Computed values

According to r²SCAN+rVV10, a surface Y atom (bonded to 5 O, and to S of the adsorbate; 0.9 Å below the adsorbate-free surface's top heavy atom; one of 3 alike) beside reacted EtSH (split into C2H5S (on Y) and H (on O)) on clean bixbyite Y2O3(111) surface (surface concentration Γ = 0.52 nm⁻²) (remark: other products may be lower) has a length of the shortest yttrium–oxygen bond of 2.18 angstrom, an Y-O bond length (max) of 2.37 angstrom and a surface–adsorbate Y–S bond length of 2.92 angstrom.
According to RPBE//rev-vdW-DF2, SiH3Br* dissociation to SiH3* and Br* on Mo/Si-terminated t-MoSi2(110) (remark: not checked against measurements) has a reaction energy relative to isolated adsorbed species, without coadsorbate interactions of -0.17 eV.
At the DD-PBE0 on HSE06 geometries level, Al_Sn–Al_Sn in rutile tin dioxide (P42/mnm) (charge -1, spin 1/2, about Cs symmetry, nucleus: Sn with 6 O at 2.06 to 2.09 Å, 4.67 Å from the atom with the most spin) shows a net unpaired spin inside the atomic Voronoi polyhedron of -0.001 electrons.
At the PBEsol ΔSCF on r²SCAN+rVV10 geometries level, a C atom (in a molecule with no bond to the surface; bonded to 3 H and C) of intact adsorbed HNEtMe on α-cristobalite SiO2(101) with 4.9 single silanols per nm² (coverage 0.61 per nm²) (remark: its lab check passed, but had no case like this; at best metastable, as a reacted form is lower) shows a binding energy Eb of the carbon 1s level with respect to the vacuum level of the surface without adsorbates (calibrated to one measured line) of 290.32 eV.
At the r²SCAN on r²SCAN+rVV10 geometries level, the reaction Zr-O + HBr → Zr-Br + H-O of one molecule with one Zr-O bond in amorphous-phase Zr2Al2O7 (a single bond of length 2.15 Å selected for low TS energy, target Zr bound to 7 O, departing O bound to 2 Al plus 1 Zr at 103° and 129° from the bond) (remark: the same calculation in r2SCAN+rVV10 missed its lab check on reaction energies; a learned potential made the glass; other bonds change too; the search is unsure in glasses with a metal; the molecule splits at another bond first; the attacked bond doesn't fully break) shows an E(product) − E(empty glass) − E(free molecule) of 0.94 eV.
According to DD-PBE0 on HSE06 geometries, Hf on Al's site next to S on N's site in wurtzite AlN (P63mc) (charge 0, spin 1, about C3v symmetry) has a spin population summed over all Al atoms of 0.51 electrons, a spin population summed over all Hf atoms of 0.90 electrons, a spin population summed over all N atoms of 0.41 electrons and a spin population summed over all S atoms of 0.18 electrons.
At the rev-vdW-DF2 level, the surface reaction N2O(ads) → N2(ads) + O(ads) on Rh(111) precovered with 1.9 ethylcyclopentadienyl groups per nm² (lateral cell area: 1.57 nm²) (remark: this method missed its lab check on clean surfaces' barriers; no saddle was found on the path) shows a maximum energy along the proposed reaction path, relative to the adsorbed reactant of 0.00 eV, a maximum of the proposed path's energy profile (separately adsorbed products set to zero) of 2.23 eV and a barrier along the proposed path, relative to the gas-phase reactant of -0.85 eV.
At the DD-PBE0 on HSE06 geometries level, N_O–P_Si in zircon-type hafnium silicate (charge -1, spin 1/2, about C1 symmetry, nucleus: P with 3 O at 1.55 to 1.58 Å and 1 N at 1.56 Å, part of the defect, 3.65 Å from the atom with the most spin) (remark: this charge is never the stable one; the isotropic part lacks core polarization) shows an A_iso(³¹P) of 2.98 MHz and a ³¹P anisotropic hyperfine coupling constant b (A∥ = a + 2b) of 3.05 MHz.
At the HSE06 on r²SCAN geometries level, an O atom (bonded to 3 Ga; 3.97 Å from the defect) at interstitial H (charge -1; as H on metal; nearest metals Ga at 1.6 Å, Ga at 1.8 Å, Zn at 2.8 Å, Ga at 3.1 Å and In at 3.2 Å) in amorphous InGaZnO_x (In/Ga/Zn molar ratio 1/4/1) (remark: such values missed their lab check; a learned potential made the glass; usually not the lowest form at this charge) shows a NQCC C_Q for ¹⁷O of 6.58 MHz.
At the r²SCAN+rVV10 level, TaCl5 on clean Al(111) (molecularly adsorbed at 0.91 per nm²) shows a surface deformation energy of 0.33 eV, an adsorbate distortion energy of 2.75 eV, an adsorbate-surface interaction energy E_int at the adsorbed geometry of -4.38 eV, a non-local van der Waals contribution to the adsorption energy of -0.55 eV, a change in zero-point energy upon adsorption of 0.00 eV and a highest harmonic ν̃ of the adsorbate of 336 cm⁻¹.
According to r²SCAN+rVV10//rev-vdW-DF2, SiH4/C54-TiSi2(131) (Si/Ti-terminated, axis convention a < b < c) (remark: the same calculation in rev-vdW-DF2 missed its lab check; some starts fell apart, so it may be short-lived) has an adsorption energy, with more negative values meaning stronger binding of -1.18 eV.
At the ωB97M-V/SMD//B3LYP-D4 level, the second intermediate in the aqueous cleavage of the Si-O bond of Si(OH)2F-OSiH3 (a cluster model of SiO2) by OH⁻ (6 further explicit waters, etchant at 1 mol/L, associative path; at this point: adduct) shows a Si-O Wiberg bond order (bond to the leaving group) of 0.67, an IAO atomic charge at the Si centre of 1.90 e and an intrinsic atomic orbital (IAO) charge of the departing oxygen of -1.03 e.
According to r²SCAN+rVV10, a bilayer of α-In2Se3-type In2S3 (fourfold side down) on α-In2Se3-type In2S3 (fourfold side up) in AcBbA BcCaB stacking (under a vertical pressure of 1 GPa, sites lettered from the bottom, anions in capitals) (remark: not checked against measurements; a layer's own planes slip at some shifts, so it may keep its form only by symmetry) has an interlayer distance between facing atomic planes of 2.867 angstrom, a potential step (top vacuum minus bottom vacuum) of 23.7 mV, an interlayer shear mode frequency in the rigid-layer approximation of 18.2 cm⁻¹, an ω_LBM (rigid layers) of 31.9 cm⁻¹, a V_top − V_bottom (mean electrostatic potential at each layer's atoms) of 23.0 mV and an electron transfer from the bottom layer to the top layer of 0.00 ×10¹² cm⁻².
According to r²SCAN+rVV10//rev-vdW-DF2, the reaction Mo(Cp)* + H* → Mo* + CpH* on Si-terminated Mo5Si3(110) (remark: this method puts whole depositions too far uphill) has a reaction energy relative to isolated adsorbed species, without coadsorbate interactions of 2.33 eV.
At the PBE0-D3(BJ)/SMD//B3LYP-D4 with no outer waters level, the aqueous conversion of [Pb(C6H4O7)(H2O)]²⁻ (distorted seesaw, singlet, ligand bound by 1 alcohol O and 2 carboxyl O) to [Pb(C6H5O7)(OH)(H2O)]²⁻ (square pyramidal, singlet, ligand bound by 1 alcohol OH and 2 carboxyl O, protonated at coordinated alcohol O) (balanced by liquid water; ligand, in any protonation state: citrate) (remark: not checked against measurements) shows a standard-state Gibbs free energy change (25 °C) of 20.0 kJ mol⁻¹.
According to HSE06 (partly with r²SCAN force constants) + T-matrix and Boltzmann transport, the point defect Li_i in indium gallium zinc oxide (R3m) (ordered host, 1×10²⁰ defects per cm³ in charge state +1, excluding free-carrier scattering) (remark: the same calculation in r2SCAN missed its lab check on dopants that give free carriers; the defect's scattering is probably a little low; the real, disordered material conducts heat much less well) has a mean phonon-defect scattering rate τ⁻¹ at 0.5 THz from the force-constant perturbation VK alone of 0.013 ns⁻¹, a mean phonon-defect scattering rate τ⁻¹ at 1 THz from the force-constant perturbation VK alone of 0.21 ns⁻¹ and a mean phonon-defect scattering rate τ⁻¹ at 1.5 THz from the force-constant perturbation VK alone of 1.4 ns⁻¹.